Calculated properties

HSE06 predicts that a 2% biaxially compression-strained free-standing 2H-WSe2 monolayer carrying a single F adatom (remark: such values missed their lab check) has a transition level above valence band (0/-1) of 0.67 eV, a transition level below conduction band (0/-1) of 1.48 eV and a transition level relative to the vacuum level (0/-1) of -4.74 eV.

r2SCAN+rVV10 predicts that a C atom (in C2H6In; bonded to 3 H and In; one of 2 alike) of reacted InMe3 (split into C2H6In (on O) and C2H6 (with CH3 from the slab, with no bond to the surface)) on α-cristobalite SiO2(101) with 4.9 OCH3 per nm² (coverage 0.61 per nm²) (remark: other products may be lower) has a shortest bond length C-H of 1.08 Å, a longest bond length C-H of 1.09 Å, a bond length C-In of 2.15 Å and a height above the adsorbate-free surface's top heavy atom of 0.4 Å.

ωB97M-V/SMD//B3LYP-D4 gives the first transition state in the aqueous cleavage of the Ti-N bond of TiF3-NHTi(OH)3 (a cluster model of the oxidised surface of a nitride of Ti) by HCl (3 further explicit waters, etchant at 1 mol/L, its parts already together, a path on which the metal first binds the new group; at this point: Ti-Cl forms) a Ti-N Wiberg bond order (bond to the leaving group) of 0.40, an intrinsic atomic orbital charge on the central Ti of 1.61 e, an intrinsic atomic orbital charge on the leaving N of -0.92 e and a Ti-Cl Wiberg bond order (forming bond) of 0.21.

ωB97M-V//r2SCAN+rVV10 with a CCSD(T) cluster correction gives the etch step (*Ge)2(*GeH)Ge(SH) + HF(g) + HF(g) → (*Ge)2(*GeH)GeF + HF(g) + H2S(g) (HF replacing SH, with a second HF as the proton's relay) on Ge(100)-(2×1) with one SH and one H on each dimer, all SH on the same side of the dimer row (site Ge starting with bonds to S at 2.26 Å and to Ge at 2.45, 2.46, 2.50 Å, 1.28 nm² cell) (remark: r2SCAN+rVV10 missed its lab check on barriers) an activation barrier (from the adsorbed state) of 1.24 eV and an overall barrier (largest rise from any state to a later one, desorption included) of 1.24 eV.

PBEsol ΔSCF on HSE06 geometries gives a Si atom (bonded to 1 H at 1.51 Å, 1 O at 1.68 Å and 2 Si at 2.32 to 2.35 Å; bonded to the added H; 0.3 Å into the Si from the interface) at interstitial H (charge -1; 1.1 Å into the amorphous SiO2 from the interface) in a stack of SiO2 on Si(110) (remark: atoms' shifts narrowly missed their lab check; one small model of the interface; the frozen core made Si's shifts 12% too large in test molecules) a core-level Si 2p binding-energy shift (relative to the same atom without the defect) of -0.62 eV, an initial-state part of the Si 2p shift (relative to the same atom without the defect) of -0.75 eV and a final-state (screening) part of the Si 2p shift (relative to the same atom without the defect) of 0.13 eV.

LDA gives a bilayer of boron phosphide on MoSSe (S-Mo-Se from the bottom) in AbA Ca stacking (sites lettered from the bottom, anions in capitals, strained to a common lattice) (remark: not checked against measurements) a calculated band gap of 0.71 eV.

HSE06-D3(BJ)//r2SCAN+rVV10 predicts that the reaction OH* + tBuOH → OtBu* + H2O (surface group's replacement) on hydroxylated (001) surface of anatase TiO2, bearing 4.7 terminal OH groups per square nanometre (1.28 nm² supercell) (remark: not checked against measurements) has an activation barrier (from the adsorbed state) of 0.47 eV, a transition-state energy (relative to the separated reactants) of -0.45 eV, a reverse barrier (from the adsorbed products) of 0.19 eV and an overall barrier (largest rise from any state to a later one, desorption included) of 0.51 eV.

DD-RSH-CAM gives F on O's site in cubic La2O3 (Ia-3) (remark: this charge state isn't settled) a distance from the F atom to its nearest neighbour, La (charge -1) of 2.48 Å and a displacement of the F atom from the lattice site (charge -1) of 0.16 Å.

ωB97M-V/SMD//B3LYP-D4 with 12 explicit outer waters gives the [Sn(C2H8NO)2(OH)2]²⁺ complex in water (seesaw, singlet, ligand bound by 2 alcohol OH, protonated at amine N ×2 and coordinated alcohol O ×2; ligand, in any protonation state: ethanolamine) a total intrinsic atomic orbital charge on the outer waters of 0.21 e.

HSE06-D3(BJ)//r2SCAN+rVV10 predicts that the ligand transfer F* + Zn(C2H5)2 → C2H5* + ZnF(C2H5), which hands C2H5 to a top Li atom (originally bonded to 5 F) on LiF(100) (1.18 nm² supercell) (remark: r2SCAN+rVV10 missed its lab check on barriers; no saddle was found) has an activation barrier (from the adsorbed state) of 3.13 eV.

r2SCAN on HSE06 geometries predicts that a pair made of a substitutional nitrogen impurity at the oxygen site and a substitutional zirconium impurity at the hafnium site in m-HfO2 (charge 0, spin 1/2, on the O site with 3 Hf at a mean 2.08 Å, about C1 symmetry, nucleus: O with 1 Zr at 2.04 Å and 2 Hf at 2.05 to 2.15 Å, 2.79 Å from the atom with the most spin) (remark: this charge is never the stable one) has a net spin on the atom (in its Voronoi cell) of 0.036 electrons.

HSE06 gives a substitutional potassium impurity at the magnesium site in ZnMgSe2 (P-4m2) (ordered alloy) (remark: this charge state isn't settled) a distance from the K atom to its nearest neighbour, Se (charge +3) of 2.89 Å, a displacement of the K atom from the lattice site (charge +3) of 1.41 Å, a distance from the K atom to its nearest neighbour, Se (charge 0) of 2.95 Å, a displacement of the K atom from the lattice site (charge 0) of 0.46 Å, a distance from the K atom to its nearest neighbour, Se (charge -1) of 2.90 Å and a displacement of the K atom from the lattice site (charge -1) of 0.18 Å.

LAK ΔSCF on r2SCAN geometries predicts that amorphous indium gallium zinc oxide with an atomic ratio of In:Ga:Zn = 5:1:3 (pristine structure from quench run 5) (remark: such values missed their lab check; a learned potential made the glass) has a change in the mean binding-energy difference O 1s less In 3d (relative to crystalline In2O3) of 0.01 eV, a change in the mean binding-energy difference O 1s less Ga 2p (relative to crystalline β-Ga2O3) of -0.29 eV and a change in the mean binding-energy difference O 1s less Zn 2p (relative to crystalline ZnO) of -0.37 eV.

r2SCAN gives Ni at the Σ9 (114)[1-10] symmetric tilt grain boundary in fcc Rh (one solute atom per 1.23 nm²) (remark: not checked against measurements; the host has moments that may be an artifact; the fracture surfaces are metastable) a free-surface segregation energy from a substitutional site in bulk Rh (negative if bound) (solute at its most stable site on either fracture surface) of -0.35 eV.

rev-vdW-DF2 gives the reaction MoO2I2(g) + 7/3 BH3(g) → Mo(s) + 1/3 BI3(g) + 2 BH2OH(g) + HI(g) (remark: this method missed its lab check, putting depositions too far uphill) an electronic reaction energy of -2.86 eV, a reaction free energy with each gas at 1 bar (200 °C) of -2.61 eV, a reaction free energy with each gas at 1 bar (300 °C) of -2.60 eV and a reaction free energy with each gas at 1 bar (400 °C) of -2.59 eV.

r2SCAN+rVV10 predicts that NH2 adsorbed on β-Si3N4(10-10) with 4.5 NH2 and 4.5 NH per nm² (0.76 intact molecules per nm²) has a shortest hydrogen bond (N-H···N, from the adsorbate's H to the acceptor) of 2.11 Å and a largest change in N-H bond length on adsorption of 0.010 Å.

TASK on r2SCAN geometries predicts that Sb-doped ZnTe (F-43m, 6.25% of Te sites substituted, 1.1×10²¹ cm⁻³) (regular array of uncharged dopant atoms, r2SCAN+rVV10-optimized cell of the undoped host, spin-orbit effects omitted) (remark: not checked against measurements) has a Fermi level below the valence band edge of 0.201 eV and a Fermi level below the conduction band edge of 2.689 eV.

rev-vdW-DF2 with HSE06 band edges predicts that a substitutional scandium impurity at the silicon site in Si2CN4 (Aea2) (each chemical potential set to the energy per atom of the pure element) (remark: not converged with the cell's size; not checked against measurements) has a formation energy with Fermi level in mid gap of -0.51 eV and a most stable charge with Fermi level in mid gap of -1 e.

PBEsol gives intergranular diffusion of Cl along the Σ9 (114)[1-10] symmetric tilt boundary in fcc Cu (remark: the same calculation in r2SCAN missed its lab check) an energy of the substitutional Cl above the most stable state of Cl there of 0.00 eV, an energy of the pair of substitutional Cl and a vacancy on Cu sites above the most stable state of Cl there of 0.38 eV and an energy of the Cl interstitial or interstitialcy above the most stable state of Cl there of 0.81 eV.

r2SCAN with half a core hole gives an O atom (neighbours Ga at 1.82 Å (which has 4 O), Zn at 1.91 Å (4 O), Zn at 1.97 Å (4 O)) in a-Ga-Zn-O (cation ratio Ga:Zn = 1:2) (defect-free, melt-quenched sample 6, broadened by 1 eV, energy scale aligned to the experimental peak of ZnO) (remark: such values missed their lab check; a learned potential made the glass) an onset of the O K-edge absorption (where the cross-section reaches 0.25 Mb) of 532.36 eV, a centroid of the O K-edge absorption (over 528 to 548 eV) of 538.91 eV, a peak energy of the O K-edge absorption (1st of 2 peaks) of 536.9 eV and a peak energy of the O K-edge absorption (2nd of 2 peaks) of 541.3 eV.

r2SCAN predicts that an O atom (bonded to 2 Ga and 1 Zn; 3.09 Å from the defect) at an O vacancy (charge +2; the missing O was bonded to 3 In; nearest metals In at 2.2 Å, In at 2.4 Å, In at 2.7 Å, Ga at 2.8 Å and Zn at 3.3 Å) in amorphous In-Ga-Zn oxide (In:Ga:Zn = 2:3:1) (remark: such values missed their lab check; a learned potential made the glass) has a quadrupole coupling C_Q of ¹⁷O of 6.09 MHz and a field-gradient asymmetry η of 0.13.

r2SCAN+rVV10 predicts that the band of the bend of CH bonded to two C, Pt and Ru (mixed with the twist of CH2 bonded to C and Ru; the 3rd highest in wavenumber of 8 such; one mode per cell) at the reacting site after the step Pt(MeCp)Me3 → C9H15Pt* + H* (Pt(MeCp)Me3 dissociates at a C-H bond of the ring's methyl) on bare ruthenium (0001) substrate (1.0 nm² surface cell) (remark: the product may have lower forms) has a share of the named motion in the band of 67 %.

r2SCAN predicts that an O atom (bonded to 3 Ga; 2.86 Å from the defect) at an O vacancy holding one H (charge +1; as H on metal; the missing O was bonded to 3 Ga; nearest metals Ga at 1.8 Å, Ga at 1.9 Å, Ga at 2.2 Å, Ga at 3.6 Å and Ga at 3.8 Å) in a-In-Ga-O (cation ratio In:Ga = 1:5) (remark: not checked against measurements; a learned potential made the glass; without the cell's charged background, about 0.2 eV higher per unit of positive charge; with the core hole its sign may differ) has an initial-state O 1s binding-energy shift (relative to its element's mean in the defect-free film) of 0.58 eV and an initial-state O 1s binding-energy shift (relative to the same atom without the defect) of -0.10 eV.

r2SCAN gives a pair made of a substitutional antimony impurity at the silicon site and fluorine at an interstitial site in zinc-blende SiGe (chemically ordered alloy, defect charge 0) (remark: such values missed their lab check; one k-point can split like atoms by about 0.3 eV) an initial-state Ge 2p binding-energy shift from the perfect crystal (one atom 2.4 Å from the defect's centre) of 0.07 eV, an initial-state Ge 2p binding-energy shift from the perfect crystal (mean over 2 atoms 2.5 Å from the defect's centre) of 0.28 eV, an initial-state Si 2p binding-energy shift from the perfect crystal (one atom 2.7 Å from the defect's centre) of 0.28 eV, an initial-state Si 2p binding-energy shift from the perfect crystal (mean over 2 atoms 3.1 Å from the defect's centre) of -0.01 eV, an initial-state Ge 2p binding-energy shift from the perfect crystal (mean over 2 atoms 3.7 Å from the defect's centre, the lower in value of 2 sorts there) of -0.26 eV and an initial-state Ge 2p binding-energy shift from the perfect crystal (one atom 3.7 Å from the defect's centre, the higher in value of 2 sorts there) of -0.03 eV.

HSE06-D3//r2SCAN+rVV10 gives the DMAS precursor on a clean NiO(100) surface (0.73 intact molecules per nm²) (remark: not checked against measurements; no Hubbard U) an adsorption energy (negative if bound) of -1.86 eV.

TASK gives an O vacancy with added NH near the interface of SiO2 on the polar faces of GaN (0.7 Å into amorphous SiO2 from interface 1 (Ga face, (0001), of GaN)) (remark: one site in one model; one charge is only metastable; the same calculation in HSE06 missed its lab check) a transition level above valence band of GaN (+2/+1) of -0.85 eV and a transition level above valence band of GaN (+1/0) of -0.36 eV.

RPBE on r2SCAN geometries gives one impact of a neutral 25 eV He atom on initially clean Si(100)-p(2×2) buckled-dimer surface with F at a coverage of 13.5 × 10¹⁴ cm⁻² (θ_i = 0°, b = 0.72 Å from F at +1.0 Å and 1.81 Å from Si at −0.2 Å relative to the top, T_slab = 0 K, at max force on the projectile) (remark: not checked against measurements; one trajectory, not a mean) a potential energy (relative to the slab at rest and the projectile far away) of 15.32 eV.

PBEsol on HSE06 geometries gives Mg on Zr's site next to Ta on Zr's site in monoclinic ZrO2 (P21/c) (charge 0, spin 1/2, about C1 symmetry, nucleus: O with 3 Zr at 2.03 to 2.18 Å, 2.92 Å from the atom with the most spin) (remark: this charge is never the stable one) an isotropic ¹⁷O hyperfine coupling a of -2.58 MHz, an axial ¹⁷O hyperfine coupling b (A∥ = a + 2b) of -6.99 MHz, a quadrupole coupling eQVzz/h of ¹⁷O of -0.94 MHz and a net spin on the atom (in its Voronoi cell) of 0.044 electrons.

TASK on r2SCAN geometries predicts that Ce_Sn-doped Zn2SnO4 (P4122) at 12.5% site fraction, 1.5×10²¹ Ce/cm³ (periodic neutral impurities, r2SCAN lattice of the undoped host, spin-orbit coupling neglected) (remark: not checked against measurements) has a dopant scattering potential for electrons (rms matrix element times cell volume, between states 0.81 Å⁻¹ apart and 1.69 eV from the band edge) of 48 eV Å³.

ωB97X-D3(BJ) predicts that gaseous Nb(N(CH3)2)(CH3O)4 has a dipole moment of 0.09 D.

PBEsol on HSE06 geometries gives an N vacancy (charge -1; 3.2 Å into the amorphous Si2N2O from the interface; nearest its centre are Si at 1.0 Å, Si at 1.6 Å and Si at 2.0 Å) in a stack of Si(001) with an overlayer of Si2N2O (remark: atoms' shifts narrowly missed their lab check; one small model of the interface) an initial-state Si 2p binding-energy shift caused by the defect (one atom 1.0 Å from the defect's centre) of -0.94 eV, an initial-state Si 2p binding-energy shift caused by the defect (one atom 1.6 Å from the defect's centre) of -0.29 eV, an initial-state Si 2p binding-energy shift caused by the defect (one atom 2.0 Å from the defect's centre) of -1.00 eV, an initial-state N 1s binding-energy shift caused by the defect (one atom 2.4 Å from the defect's centre) of -0.37 eV, an initial-state N 1s binding-energy shift caused by the defect (one atom 2.5 Å from the defect's centre) of 0.14 eV and an initial-state O 1s binding-energy shift caused by the defect (one atom 2.6 Å from the defect's centre) of -0.29 eV.

optB88-vdW//rev-vdW-DF2 predicts that the reaction Co(iPr-dad)2* → Co(CH3CH(CH3)NCHCNCH(CH3)CH3)(iPr-dad)* + H* on Co/Si-terminated CoSi(100) precovered with 5.1 Cl per nm² (1.56 nm² cell, iPr-dad: 1,4-diisopropyl-1,4-diazabutadiene) (remark: the same calculation in rev-vdW-DF2 missed its lab check on clean surfaces' barriers; the barrier may be far too high, as the path may not begin at the reactant's lowest pose; any barrier to entering the layer is left out) has an energy of the transition state relative to the gas-phase reactant of -1.47 eV.